We ran PBEsol on orthorhombic In2La (space group Imma) and found that its density of states within about 0.2 eV of the Fermi energy is 0.735 states/eV per atom. We ran EAM (force field) on rhombohedral Mo6W (space group R-3) (-1% (0001) biaxial strain) and found that its strain energy is 4.481 meV/atom and its mean in-plane stress σ∥ (positive = tensile) is -4.598 GPa.